First-principles data

With r²SCAN+rVV10, we obtain for NiTeSe5 in P21 a total magnetic moment per atom of 0.02 μB per atom.
With r2SCAN meta-GGA, we obtain for YFePdAs2 in P3m1 a total magnetic moment per atom of 0.00 μB per atom.
Calculations on CuSnOF7 in P21/c with r²SCAN+rVV10 (remark: the magnetic order is undecided) yield a total magnetic moment per atom of 0.08 μB per atom.
With HSE06 hybrid DFT, we obtain for VMnBO4 in #62 (remark: the magnetic order is undecided) a total magnetic moment per atom of 0.00 μB per atom.
Calculations on TcSn2O6 in #162 with r2SCAN meta-GGA yield a total magnetic moment per atom of 0.00 μB per atom.
Calculations on Zn4PF5 in #115 with r²SCAN+rVV10 yield a total magnetic moment per atom of 0.00 μB per atom.
With r2SCAN meta-GGA, we obtain for In3O5 in #1 a total magnetic moment per atom of 0.00 μB per atom.
With r2SCAN meta-GGA, we obtain for Zn2Ga3Ge5 in I4/mmm a total magnetic moment per atom of 0.00 μB per atom.